Computed values

rhombohedral InMg (space group R-3m); r2SCAN; calculated density 4.96 g/cc; energy relative to the most stable decomposition products 21 meV/atom; E_coh per atom 2.17 eV/atom; electronic DOS g(E_F) 0.36 per eV per atom
cubic TaTiBa2O6 (space group Fm-3m); r2SCAN; calculated density 7.48 g/cc; energy relative to the most stable decomposition products -7 meV/atom; E_coh per atom 6.70 eV/atom; electronic DOS g(E_F) 0.25 per eV per atom
Sr5In3 (space group I4/mcm); r2SCAN; calculated density 4.08 g/cc; E_coh per atom 2.47 eV/atom; electronic DOS g(E_F) 0.72 per eV per atom
hexagonal TiO2 (space group P6222); PBE; calculated density 2.20 g/cc; energy relative to the most stable decomposition products 39 meV/atom; E_coh per atom 6.86 eV/atom [observed: TiO2 (rutile, P42/mnm): density = 4.23 g/cm³ (natural mineral), cohesive energy = 6.5805 eV per atom (0 K)]
half-Heusler BiRhZr; r2SCAN; calculated density 10.18 g/cc; energy relative to the most stable decomposition products -235 meV/atom; E_coh per atom 5.31 eV/atom
Sc2Hf6Zr (space group Cmcm); r2SCAN; calculated density 10.15 g/cc; energy relative to the most stable decomposition products 15 meV/atom; E_coh per atom 5.76 eV/atom; electronic DOS g(E_F) 0.64 per eV per atom
cubic GaLiRb2F6 (space group Fm-3m); PBEsol; calculated density 4.43 g/cc
La2MgNiO6 (space group R-3); r2SCAN; calculated density 6.66 g/cc; energy relative to the most stable decomposition products -45 meV/atom; E_coh per atom 5.95 eV/atom
trigonal Al2MgSbSe4 (space group P-3m1); r2SCAN+rVV10; calculated density 4.20 g/cc; E_coh per atom 3.83 eV/atom
tetragonal Cd4MgTeSe4 (space group I-4); r2SCAN; calculated density 5.18 g/cc; energy relative to the most stable decomposition products 10 meV/atom
triclinic Lu2Na3Cl9 (space group P1); r2SCAN+rVV10; calculated density 3.46 g/cc; energy relative to the most stable decomposition products 18 meV/atom; E_coh per atom 4.15 eV/atom
rhombohedral In2MgTe4 (space group R-3m); r2SCAN+rVV10; calculated density 5.31 g/cc; energy relative to the most stable decomposition products 11 meV/atom; E_coh per atom 3.04 eV/atom [observed: In2MgTe4 (β-Cu2HgI4 type, I-42m): density = 5.39 g/cm³]
Na2Ni3O6 (space group C2/m); r2SCAN+U; calculated density 4.63 g/cc; energy relative to the most stable decomposition products -4 meV/atom
rhombohedral PbRbBr3 (space group R-3); r2SCAN; calculated density 4.24 g/cc; energy relative to the most stable decomposition products 25 meV/atom; E_coh per atom 2.95 eV/atom
monoclinic Ge5As2Te (space group C2/m); r2SCAN+rVV10; calculated density 5.28 g/cc; energy relative to the most stable decomposition products 36 meV/atom; E_coh per atom 3.63 eV/atom
monoclinic FeCo2Na3O6 (space group C2/m); r2SCAN; calculated density 4.84 g/cc; energy relative to the most stable decomposition products 35 meV/atom; E_coh per atom 4.49 eV/atom
CsFe(CO3)2 (space group R-3); r2SCAN; calculated density 3.65 g/cc; E_coh per atom 5.42 eV/atom
cubic RuLu (space group Pm-3m); r2SCAN; calculated density 12.61 g/cc; E_coh per atom 5.76 eV/atom; electronic DOS g(E_F) 0.79 per eV per atom
orthorhombic AlRbF4 (space group Cmcm); r2SCAN+rVV10; calculated density 3.58 g/cc; energy relative to the most stable decomposition products 30 meV/atom; E_coh per atom 5.02 eV/atom
monoclinic FeMnF4 (space group P2/m); r2SCAN+U; calculated density 4.11 g/cc
rhombohedral IrFeF6 (space group R-3); r2SCAN+U; calculated density 6.10 g/cc; energy relative to the most stable decomposition products 12 meV/atom
rhombohedral TiAlO3 (space group R32); r2SCAN; calculated density 4.30 g/cc; E_coh per atom 6.52 eV/atom
tetragonal V12Ti (space group I4/m); PBE; calculated density 6.13 g/cc; energy relative to the most stable decomposition products 21 meV/atom; E_coh per atom 5.35 eV/atom; electronic DOS g(E_F) 1.85 per eV per atom
tetragonal Ti4CaO9 (space group P4/m); r2SCAN; calculated density 4.07 g/cc; energy relative to the most stable decomposition products 218 meV/atom; E_coh per atom 6.47 eV/atom